Computed values

According to r2SCAN+rVV10 shifted to the HSE06 gap, CaYCuTe3 (P21/m) has a refractive index extrapolated to infinite wavelength of 2.85, an electronic dielectric constant of 8.11, a real refractive index (589 nm) of 3.30, a long-wavelength birefringence of 0.113, an optical birefringence at 589 nm of 0.293 and a photon energy at which the direct absorption coefficient reaches 1 μm⁻¹ of 1.99 eV.
According to r2SCAN+rVV10 shifted to the HSE06 gap, monoclinic C4H8Br2CuN2O4 (C2/c) has a refractive index extrapolated to infinite wavelength of 1.86, an electronic dielectric constant of 3.45, a real refractive index (589 nm) of 1.95, a long-wavelength birefringence of 0.484, an optical birefringence at 589 nm of 0.613 and a constringence of 9.8.
At the r2SCAN shifted to the HSE06 gap level, triclinic MgCaP2O7 (P-1) shows a refractive index extrapolated to infinite wavelength of 1.63, an electronic dielectric constant of 2.65, a real refractive index (589 nm) of 1.64, a long-wavelength birefringence of 0.021, an optical birefringence at 589 nm of 0.022 and a constringence of 82.
According to r2SCAN+rVV10 shifted to the HSE06 gap, triclinic NH4B6PO10(OH)4·H2O (P-1) has a refractive index extrapolated to infinite wavelength of 1.51, an electronic dielectric constant of 2.27, a real refractive index (589 nm) of 1.51, a long-wavelength birefringence of 0.084, an optical birefringence at 589 nm of 0.086 and a constringence of 94.
According to r2SCAN shifted to the HSE06 gap, rhombohedral PmKO2 (R-3m) has a refractive index extrapolated to infinite wavelength of 1.83, an electronic dielectric constant of 3.36, a real refractive index (589 nm) of 1.86, a long-wavelength birefringence of 0.088, an optical birefringence at 589 nm of 0.096 and a constringence of 38.
At the r2SCAN+rVV10 shifted to the HSE06 gap level, monoclinic (NH4)2C6O8N6 (C2/m) shows a refractive index extrapolated to infinite wavelength of 2.14, an electronic dielectric constant of 4.57, a real refractive index (589 nm) of 2.94, a long-wavelength birefringence of 1.094, an optical birefringence at 589 nm of 2.635 and a photon energy at which the direct absorption coefficient reaches 1 μm⁻¹ of 1.97 eV.
According to r2SCAN shifted to the HSE06 gap + spin-orbit coupling, LiPaTiO5 (C2/c) has a refractive index extrapolated to infinite wavelength of 1.93, an electronic dielectric constant of 3.72, a real refractive index (589 nm) of 1.97, a long-wavelength birefringence of 0.083, an optical birefringence at 589 nm of 0.090 and a constringence of 33.
According to r2SCAN+rVV10 shifted to the HSE06 gap, triclinic C8H20S2Si2 (P-1) has a refractive index extrapolated to infinite wavelength of 1.67, an electronic dielectric constant of 2.80, a real refractive index (589 nm) of 1.70, a long-wavelength birefringence of 0.035, an optical birefringence at 589 nm of 0.038 and a constringence of 45.